Computed values

Compound, Case, Theory, Result
reactant complex of the gas-phase ligand exchange Al(CH3CH(CH3)O)(CH3)2 + AlH3 → AlH(CH3)2 + AlH2(CH3CH(CH3)O), singlet state, ωB97X-D3(BJ), Al-O bond length (bond that breaks during the reaction) 1.70 angstrom; Mayer bond order (MBO) of the Al–O bond cleaved during the reaction 1.16; Al-H bond length (bond that breaks during the reaction) 1.72 angstrom; Mayer bond order (MBO) of the Al–H bond cleaved during the reaction 0.49; separation of the aluminum and hydrogen atoms between which the reaction forms a bond 1.74 angstrom; Mayer bond order for the aluminum–hydrogen bond established in the course of the reaction 0.43
the transition state of the gas-phase silylation Al(CH3CH(CH3)O)(CH3)2 + Si2H6 → Al(SiH3)(CH3)2 + SiH3OCH(CH3)2, singlet path, ωB97X-D3(BJ), distance between the Al and O atoms of the bond being broken 1.83 angstrom; bond order (Mayer) of the Al–O bond undergoing cleavage 0.61; breaking Si–Si bond length 2.53 angstrom; breaking-bond Si-Si bond order (Mayer) 0.71; incipient Al–Si bond distance 2.55 angstrom; BO_Mayer(Al–Si) of the forming bond 0.39